Calculated properties

Ba2MgTe2I2 [I4/mmm]; SevenNet-0 (machine-learned potential); atomic volume 40.7 A^3/atom
MoSi2-type Cr2Al, (110)-plane biaxial strain: +1.6%; TM; density of states N(E) averaged over approximately EF ± 0.2 eV 0.833 states/eV per atom; average band velocity magnitude at EF 2.806 10⁵ m/s; ΔE vs. the undeformed cell 7.600 meV atom⁻¹; avg. in-plane stress (+ = tension) 6.025 GPa
ordered In0.5Ga0.5N [P3m1], at 3 GPa; r²SCAN; atomic volume 13.3 A^3/atom
YPt2Cu3 [Imm2]; GGA-PBEsol; lowest zone-center optical phonon frequency (negative if imaginary) 63.49 cm^-1; electron-phonon coupling strength λ 0.178; electron mean free path at 300 K 14.07 nm